α-Fe (001) surface, 18.4-Å-thick slab by LDA (VWN) (remark: doubtful: it includes the strain energy of another functional's geometry) → surface formation energy 3.43 J m⁻² [experiment: Fe (bcc, Im-3m): mean surface energy 2.1 J/m²]
orthorhombic MoAl$_2$ [Cmmm], Ga replacing Al (GaAl) (site 2 of 3), 1 out of 36 by GGA-PBE → electronic density of states near the Fermi level (within about 0.4 eV) 0.666 states/eV per atom
monoclinic Mo$_2$WGeSi$_5$ [Cm] by GGA-PBE → ΔE$_f$ -0.36 eV/atom
TaWMo2Se8 [P-6m2], Sb substituting for Mo, 16.7% Sb by PBE+rVV10L → electronic density of states near the Fermi level (within about 0.4 eV) 0.289 states/eV per atom